First-principles data

r2SCAN meta-GGA run on Cu5NiZn4 [P4/mmm, no. 123] finished: states at the Fermi level per eV per atom of its element (Ni 3d) = 0.82, states at the Fermi level per eV per atom of its element (Cu 3d) = 0.085, states at the Fermi level per eV per atom of its element (Zn 3d) = 0.007
r2SCAN meta-GGA run on MoP2Ru3 [Pmc2_1, no. 26] finished: states at the Fermi level per eV per atom of its element (Mo 4d) = 0.35, states at the Fermi level per eV per atom of its element (Ru 4d) = 0.49, states at the Fermi level per eV per atom of its element (P 3p) = 0.054
r2SCAN meta-GGA run on Ti2Cr3Si [P63/mmc] finished: states at the Fermi level per eV per atom of its element (Ti 3d) = 0.96, states at the Fermi level per eV per atom of its element (Cr 3d) = 0.81, states at the Fermi level per eV per atom of its element (Si 3p) = 0.17
r2SCAN meta-GGA run on Ag2Au3Pd [Fddd, no. 70] finished: states at the Fermi level per eV per atom of its element (Pd 4d) = 0.25, states at the Fermi level per eV per atom of its element (Ag 4d) = 0.050, states at the Fermi level per eV per atom of its element (Au 5d) = 0.080
r2SCAN meta-GGA run on EuMgSi [Pnma] finished: states at the Fermi level per eV per atom of its element (Eu 5d) = 0.28, states at the Fermi level per eV per atom of its element (Eu 4f) = 0.81, states at the Fermi level per eV per atom of its element (Si 3p) = 0.13
r2SCAN meta-GGA run on ordered Hf0.5Zr0.5Au3 [Pmm2, no. 25] finished: states at the Fermi level per eV per atom of its element (Hf 5d) = 0.97, states at the Fermi level per eV per atom of its element (Zr 4d) = 1.16, states at the Fermi level per eV per atom of its element (Au 5d) = 0.088
r2SCAN meta-GGA run on YIrSbO [P4/nmm] finished: states at the Fermi level per eV per atom of its element (Y 4d) = 0.17, states at the Fermi level per eV per atom of its element (Ir 5d) = 0.40, states at the Fermi level per eV per atom of its element (Sb 5s) = 0.007, states at the Fermi level per eV per atom of its element (Sb 5p) = 0.39, states at the Fermi level per eV per atom of its element (O 2p) = 0.046
r2SCAN+rVV10 run on AgAuBa4I2 [P2/m, no. 10] finished: states at the Fermi level per eV per atom of its element (Ba 5d) = 0.30, states at the Fermi level per eV per atom of its element (Ag 4d) = 0.005, states at the Fermi level per eV per atom of its element (Au 5d) = 0.007, states at the Fermi level per eV per atom of its element (I 5p) = 0.016
r2SCAN meta-GGA run on LiS3SeSn2 [R-3m, no. 166] finished: states at the Fermi level per eV per atom of its element (Sn 5s) = 0.42, states at the Fermi level per eV per atom of its element (Sn 5p) = 0.020, states at the Fermi level per eV per atom of its element (Se 4p) = 0.16, states at the Fermi level per eV per atom of its element (S 3p) = 0.42
r2SCAN meta-GGA run on Mg8CuAu2 [C2/m] finished: states at the Fermi level per eV per atom of its element (Cu 3d) = 0.039, states at the Fermi level per eV per atom of its element (Au 5d) = 0.029
r2SCAN meta-GGA run on Cu5Pt2 [C2/c, no. 15] finished: states at the Fermi level per eV per atom of its element (Pt 5d) = 0.33, states at the Fermi level per eV per atom of its element (Cu 3d) = 0.13
r2SCAN+rVV10 run on As2Ba2In2P [C2/m, no. 12] finished: states at the Fermi level per eV per atom of its element (Ba 5d) = 0.13, states at the Fermi level per eV per atom of its element (In 5s) = 0.071, states at the Fermi level per eV per atom of its element (In 5p) = 0.20, states at the Fermi level per eV per atom of its element (As 4s) = 0.004, states at the Fermi level per eV per atom of its element (As 4p) = 0.51, states at the Fermi level per eV per atom of its element (P 3p) = 0.41